Compound & Symmetry & Case & Method & Remark & Result \\
\hline
ZrTa3C4 & Pmmm & Ti substituting for Zr, 1 in 4 & DFT-r2SCAN & - & substitution energy E_sub -0.12 eV \\
MgPtGa3 & I4mm & (100) surface, 3.8 Å film & DFT-r2SCAN & - & surface energy per unit area 0.94 J m⁻² \\
monoclinic Sb2 Se1 Te2 & Cm, monoclinic & - & BEEF-vdW & - & formation energy -0.17 eV/atom \\
monoclinic Ca3 Pt4 Si2(0 1 0) & C2/m, monoclinic & 8.5-Å-thick slab & optB88-vdW & - & E_vac − E_F 3.87 eV \\
triclinic ordered HfS0.25SeTe0.75 & P1, triclinic & Ta_Hf (next to 2 Se and 4 Te), substitution level 1/8 & HSE06+D3(BJ) & - & average DOS within approximately ±0.4 eV of the Fermi level 0.214 states/eV per atom \\
trigonal S1 Sb2 Sc3 & P-3m1, trigonal & - & DFT-r2SCAN & - & average DOS within approximately ±0.4 eV of the Fermi level 0.346 states/eV per atom \\
orthorhombic Fr2 O4 Ta1 Tl1 & Imm2, orthorhombic & Tl_Ta⁰, 32-atom simulation cell, with respect to the elemental phases & DFT-PBEsol & - & energy of formation 11.28 eV \\
rhombohedral Ga4 Rh3 & R-3m, rhombohedral & V_Rh⁰ (14-fold site), 28-atom supercell, Rh-rich conditions & DFT-HSE06 & doubtful: it includes the strain energy of another functional's geometry & energy of formation 1.80 eV \\
tetragonal Al1 Sn1 Ti2 & P4/mmm, tetragonal & - & DFT-r2SCAN & - & unit-cell parameter a 4.086 Å; lattice parameter c 4.175 Å \\
beta-WB & Cmcm & - & WC & - & average DOS within approximately ±0.4 eV of the Fermi level 0.388 states/eV per atom \\
cubic ReO3 & Pm-3m, cubic & H_O, substitution level 1/24 & MACE-MPA-0 (machine-learned potential) & - & substitution energy E_sub 2.99 eV \\
trigonal ordered Cd0.5Zn0.5S0.625Te0.375 & P3m1, trigonal & V_Te⁰ (next to 4 Zn), cell size N_atoms = 48 & r2SCAN+D3(BJ) & - & total spin moment m_s of the cell 0.000 μ_B; max. atomic spin moment m_s 0.000 μ_B \\
Ge1 Nb3 Si2 Ti3 & - & film, in (10-10) orientation,, thickness t ≈ 12 Å (ordered-cell indices), Pt substitution at the outermost Si sites & DFT-r2SCAN & - & E_vac − E_F 4.21 eV \\
tetragonal La5 Zn3 & P4/mmm, tetragonal & H_i⁰, cell size N_atoms = 32 & HSEsol & - & average DOS within approximately ±0.4 eV of the Fermi level 0.800 states/eV per atom \\
tetragonal In1 Li1 Nb2 Ru4 & P4/mmm, tetragonal & - & RPA@r2SCAN & - & energy of mixing ΔE_mix (reference states: NbRu2Li and NbRu2In, both in space group Fm-3m) 29.03 meV atom⁻¹ \\
rhombohedral ordered Sn1.5Si0.5S3 & R3, rhombohedral & - & r2SCAN+rVV10 & doubtful: it relaxed to a cell whose proportions differ from the given one's by over 8% & hole effective mass (harmonic mean over directions) 0.740 m_e; energy of mixing ΔE_mix (reference states: Si2S3 and Sn2S3, both in space group R-3) -42.64 meV atom⁻¹ \\
monoclinic Ir1 La4 Pd1 Te2 & P2/m, monoclinic & V_Te⁰ (site 1 of 2), 32-atom simulation cell, with respect to the elemental phases & optB88-vdW & doubtful: it includes the strain energy of another functional's geometry & energy of formation 3.54 eV \\
cubic As1 Rh1 Ti1(1 1 0) & F-43m, cubic & 10.3-Å-thick slab & SCAN+rVV10 & - & CBM depth below vacuum 4.17 eV \\
rhombohedral F2 O2 U1 & R-3m, rhombohedral & two-dimensional (2D) nanosheet, 1L & r2SCAN+rVV10+SOC & - & CBM depth below vacuum 6.82 eV \\
distorted-rutile NbO2 & I41/a, tetragonal & H_i⁰, 48-atom supercell, O-rich conditions & r2SCAN+D3(BJ)-ATM & - & energy of formation 0.89 eV \\
monoclinic ordered Mg0.5Zn0.5O & Pm, monoclinic & N_O (site 2 of 6), substitution level 1/16 & MACE-MPA-0 (machine-learned potential) & - & substitution energy E_sub 5.28 eV \\
hexagonal Al3 Mg3 Zn1(0001) & P63/m, hexagonal & 11.7-Å-thick slab & DFT-PBEsol & - & average DOS within approximately ±0.2 eV of the Fermi level 0.379 states/eV per atom \\
trigonal Ba1 Mn1 P2 Se8(11-20) & P-3, trigonal & 9.1-Å-thick slab & DFT-r2SCAN & - & surface energy per unit area 0.16 J m⁻² \\
cubic Fe1 Mn1 Sn1 Ta1(1 1 0) & F-43m, cubic & 8.6-Å-thick slab & DFT-HSE06 & - & E_vac − E_F 4.49 eV \\
orthorhombic Co2 Fe3 Mn1(0 1 0) & Cmmm, orthorhombic & 17.9-Å-thick slab & DFT-PBEsol & - & magnetic moment 2.12 μB per atom \\
hexagonal Pt2 Si3 & P63/mmc, hexagonal & Fe_Si (6-fold site), 16.7% Fe-doped & MS2 & - & average DOS within approximately ±0.4 eV of the Fermi level 0.370 states/eV per atom; spin polarization near the Fermi level 0.65 %; total spin moment m_s of the cell 2.994 μ_B; max. atomic spin moment m_s 3.043 μ_B \\
Zr6CoIn2 & P-62m & Mg substituting for In, 25% Mg & DFT-r2SCAN & - & average DOS within approximately ±0.4 eV of the Fermi level 1.073 states/eV per atom \\
monoclinic C2 Si1 Ta1 & Cm, monoclinic & - & DFT-r2SCAN & - & average DOS within approximately ±0.2 eV of the Fermi level 0.309 states/eV per atom \\
Mn2Fe3Pt2Ni3 & P4mm & (110) surface, 3.7 Å film & r2SCAN+rVV10 & not the ground state & magnetic moment 2.13 μB per atom \\
tetragonal Co4 Ni1 Si10 & I4/mmm, tetragonal & Ir_Co (site 2 of 2), 12.5% Ir-doped & DFT-HSE06 & - & average DOS within approximately ±0.4 eV of the Fermi level 0.206 states/eV per atom \\
rhombohedral Mo1 Nb4 S10 & R3m, rhombohedral & - & HSE06+D3(BJ) & - & average DOS within approximately ±0.4 eV of the Fermi level 0.493 states/eV per atom \\
Ti2Zn5Si & Pbam & (100) surface, 8.2 Å film & DFT-HSE06 & doubtful: it includes the strain energy of another functional's geometry & surface energy per unit area 1.91 J m⁻² \\